compound & symmetry & case & method & remark & result & measured \\
\hline
orthorhombic LiBaYO3 & Cmcm & - & HSE06 & - & calculated least direct gap 4.76 eV & - \\
B1 LaSe & - & - & r2SCAN+rVV10 & - & energy of formation -2.27 eV/atom & formation enthalpy -405 kJ/mol, or -2.099 eV/atom (cubic, 298 K) \\
orthorhombic Fe2Co3Si & Cmmm & - & r²SCAN & - & elongation of the equilibrium shape 1.018; flatness of the equilibrium shape 1.04; mean surface energy of the equilibrium shape 2.40 J/m²; formation energy of a 5 nm particle -0.091 eV per atom; sphericity of the equilibrium shape 0.93 & - \\
tetragonal Pd5Se4 & I4/m & (1 1 0) face, slab: large & r²SCAN & - & adsorption energy of O by r2SCAN 1.97 eV; adsorption energy of OH by r2SCAN 1.20 eV; adsorption energy of O less that of OH by r2SCAN 0.77 eV & - \\
Ca3Al3SbSi2O14 & P321 & (10-10) surface & r²SCAN & - & ionization energy 6.70 eV & - \\
CdSbP & C2 & - & a search for surface states (r2SCAN+rVV10) & may differ on a face or cut of like energy & calculated semilocal surface band gap 0.50 eV & - \\
ε-Cu3Sn & Cmcm & (010) surface & RPBE & - & adsorption energy of H by RPBE -0.128 eV & - \\
hexagonal LaIr3Al2 & P6/mmm & - & r²SCAN & - & energy of formation -0.92 eV/atom & - \\
hexagonal Ce5Si3 & P63/mcm & - & r²SCAN & - & net moment 0.97 μB/atom & - \\
hexagonal HfNiAl & P-62m & (0001) face, sites: 1 & RPA, on RPBE's structures & - & adsorption energy of F in the RPA -2.39 eV & - \\
triclinic Pd13Sn2 & P-1 & - & r²SCAN & - & shear modulus 47 GPa; Young's modulus 129 GPa & - \\
rhombohedral Ta3MnFe8 & R3m & (10-11) face & r²SCAN & - & surface energy 2.73 J/m2 & - \\
monoclinic TiNb2Te6 & C2/m & - & r2SCAN+D4 & - & shear modulus 21 GPa; Young's modulus 49 GPa & - \\
rhombohedral ordered Hg0.2Cd0.8O & R-3m & - & r²SCAN & - & calculated band gap 0.26 eV & - \\
tetragonal ordered Mg0.2Zn0.8Se & I-4 & - & r²SCAN & - & volume 23.4 Å³/atom & - \\
monoclinic VO(AsO4) & P21/c & - & HSE06 & - & calculated least direct gap 3.99 eV; calculated band gap with spin-orbit coupling 3.98 eV & - \\